Simulation summary

At the PBE0-D3(BJ) level, gaseous WCp(CO)2(NO) shows a magnitude of the dipole moment of 4.54 D, an E(HOMO) of -6.31 eV, a theoretical E_gap (HOMO-LUMO) of 4.51 eV, a vibrational zero-point energy of 289.1 kJ/mol, a standard molar entropy at 298 K of 445 J/(mol K) and a harmonic frequency of the mode with the highest IR intensity of 1822 cm⁻¹.
According to r2SCAN, vacant O site in amorphous In–Ga oxide (In:Ga = 3:1) (180-atom supercell, sample 2) (remark: a learned potential made the glass; not checked against measurements) has an average relative energy across all O sites, each only locally relaxed, with the most stable configuration found as zero, charge +2 of 1.70 eV and a width (σ) of the energy distribution over all O sites, q = +2, each only locally relaxed of 0.80 eV.
At the ωB97M-V//r2SCAN+rVV10 level, SiH3Cl on hydroxylated monoclinic HfO2(-111) with 2.3 terminal and 2.3 bridging OH per nm² (coverage 0.76 per nm², reacted: split into SiH3 (on Hf and O) and Cl (on Hf), 1 Si-Cl bond opened) (remark: not checked against measurements; other products may be lower) shows a reactive chemisorption energy, gas-phase reference (negative = exothermic) of -1.83 eV.
According to r2SCAN+rVV10, wurtzite Al0.67Sc0.33N with Si on 8.33% of the cation sites and C on 8.33% of the anion sites (stress-free, one quasi-random Al28Sc16Si4C4N44 cell) has a c-axis longitudinal acoustic velocity with piezoelectric stiffening of 8.95 km s⁻¹.
At the LAK on r2SCAN+rVV10 geometries level, 2H-WS2 (P63/mmc) with As on 6.25% of the S sites (2.3×10²¹ cm⁻³) (bulk layered crystal, periodic array of neutral dopants, at the undoped r2SCAN+rVV10 lattice, no spin-orbit coupling) (remark: not checked against measurements) shows an energy of the conduction valley at 0.25 of the way from K to H relative to the band edge (undoped host) of 0.162 eV.
According to r2SCAN+rVV10 on rescaled rev-vdW-DF2 geometries, Co substituting for one Ru atom in the first layer of the Ru(0001) surface (remark: the same calculation in rev-vdW-DF2 missed its lab check on pure metals; reference state: a lower magnetic state may have been missed) has a segregation energy relative to the equivalent site 4.2 Å below the surface (negative if this site is favored) of -0.47 eV.
At the r2SCAN level, an O atom (bonded to 3 In and 1 Zn; 2.94 Å from the defect) at an O vacancy holding one H (charge +1; as H on metal; the missing O was bonded to 2 In, 1 Ga and 1 Zn; nearest metals Zn at 2.0 Å, In at 2.1 Å, Ga at 2.3 Å, In at 2.5 Å and Zn at 3.2 Å) in amorphous In-Ga-Zn oxide (In:Ga:Zn = 3:1:2) (remark: not checked against measurements; a learned potential made the glass; without the cell's charged background, about 0.2 eV higher per unit of positive charge; with the core hole its sign may differ) shows a ΔE_B(O 1s, initial state) with respect to the pristine-film O average of 0.21 eV and an initial-state chemical shift of the O 1s XPS binding energy from the same atom's defect-free value of 0.06 eV.
At the transition-state theory on optB88-vdW//r2SCAN+rVV10 (no better than guessing on published processes) level, the initial uptake of MoO2Br2 after the inhibitor acetylacetone (enol) (100 Pa; a layer with a one-molecule gap in each cell wherever it stays) on bare TiN(100) vs. amorphous SiO2 (4.1 OH nm⁻²) (P_prec = 10 Pa) (remark: r2SCAN+rVV10 missed its lab check on sticking probabilities; first steps on ideal surfaces, not a film's selectivity; one patch of a glass that a learned potential made; the limits are for a further step that takes 1 s or no time; the slab has a lower form; this approach missed its lab check on selectivity; uptake on TiN(100) is rough) shows a lower bound on log10 of the TiN(100):SiO2 uptake-rate ratio at 250 °C of 2.3, a lower bound on log10 of the TiN(100):SiO2 uptake-rate ratio at 400 °C of 2.9, a lower bound on log10 of the TiN(100):SiO2 uptake-rate ratio at 550 °C of 3.0, an upper limit of log10 of the uptake rate on TiN(100) over that on SiO2 at 250 °C of 5.2, an upper limit of log10 of the uptake rate on TiN(100) over that on SiO2 at 400 °C of 5.1 and an upper limit of log10 of the uptake rate on TiN(100) over that on SiO2 at 550 °C of 4.8.
According to r2SCAN+rVV10 with PBEsol's Born charges and ε∞, SrTiO3 crystallized in a perovskite lattice ((001) film, -2% epitaxial strain, I4cm phase, pseudocubic a ≤ b, monodomain, at constant strain and T = 0 K) (remark: this method missed its lab check; the cell is polar, so this may be a frozen ferroelectric's response; omits the quantum motion that keeps real SrTiO3 non-polar) has a secant permittivity along the film normal between ±1 MV/cm of 63.7, an out-of-plane ΔP at 1 MV/cm (stiffer polarity) of 4.32 μC cm⁻² and an energy stored per unit volume at a through-thickness field of 1 MV/cm of the stiffer polarity of 2.06 J/cm³.
According to r2SCAN+rVV10, cubic zinc-blende AlN with Ge substituted on 12.5% of the cation sites and 4.17% of the cation sites left vacant for charge compensation (fully relaxed, single Al40Ge6N48 SQS) has a cell volume normalised by the number of cation sites of 20.95 Å3.
According to PW6B95-D3(BJ)//ωB97X-D3(BJ), the pre-reactive complex for gas-phase ligand exchange between SiH2Cl2 and Al(C2H5)3 to form SiHCl2CH2CH3 and AlH(C2H5)2 (singlet spin state) (remark: not checked against measurements) has a H_rel (298 K, separated reactants as zero) of -28.9 kJ/mol.
According to CCSD(T)//ωB97X-D3(BJ), dissociative electron capture by gaseous ZrH2Cl2 to give ZrHCl2⁻ and atomic hydrogen (remark: not checked against measurements; a ground state's spin is unsure) has a thermodynamic energy threshold E_thr at 0 K of 1.73 eV.
At the r2SCAN on HSE06 geometries level, the As_{Si} defect in β-silicon nitride (charge 0, spin 1/2, about Cs symmetry, nucleus: Si with 4 N at 1.68 to 1.73 Å, 3.02 Å from the atom with the most spin, mean of 2 alike) (remark: this charge is never the stable one; the isotropic part lacks core polarization) shows an isotropic hyperfine interaction with the ²⁹Si nucleus of -19.2 MHz and a silicon-29 dipolar hyperfine coupling constant (A∥ − A_iso)/2 of -3.40 MHz.
At the harmonic transition-state theory on rev-vdW-DF2 level, bond scission in Ta(NH2)Br4* to give TaBr4* and NH2* on the N-terminated ε-TaN(10-11) slab (remark: this method missed its lab check on barriers; only an estimate, as no saddle converged; a reactant or product has no intact minimum) shows a log10 k_b (s⁻¹ per site, unit coverages) at 300 °C of -3.2.
According to PBEsol ΔSCF on r2SCAN geometries, interstitial Zr in monoclinic ZrO2 (P21/c) (charge +2, atom: Zr with 7 O at 2.06 to 2.28 Å, 4.3 Å from the defect) (remark: such values missed their lab check, which had only other elements; less sure, as charge may have moved towards the hole) has a ΔE_B(Zr 3d) relative to the perfect crystal of 0.18 eV.
At the r2SCAN level, monoclinic OsGe2 (osmium digermanide) (#12) (r2SCAN-relaxed structure, b < c < a) (remark: its Fermi surface is small, so slight doping could change this greatly; it has a gap, or nearly one, in some functional, so may be no metal) shows a ρλ (constant λ, from direction-averaged σ) of 179 ×10⁻¹⁶ Ω m².